Calculated properties

hafnium zirconium sulfide (HfZr₂S₆) in C2/m, monoclinic / MACE-MPA-0+D3(BJ) (machine-learned potential) / heat of formation: -1.66 eV/atom
HfSe₃ (hafnium triselenide) in P2₁/m, monoclinic / BEEF-vdW / heat of formation: -0.99 eV/atom
Cu₂GeS₂Se₂Zn in Fmm2, orthorhombic / optB88-vdW / heat of formation: -0.49 eV/atom
Y₂O₂Te (yttrium oxytelluride) in I4/mmm, tetragonal, -0.8% equibiaxial strain in (110) / GGA-PBEsol / a: 3.882 Å / lattice parameter c: 12.20 Å / ρ_calc: 6.093 g/cm3 / avg. NN distance rNN: 2.449 Å / shortest O–neighbor distance in the first coordination shell: 2.219 Å / longest O bond length in the first coordination shell: 2.219 Å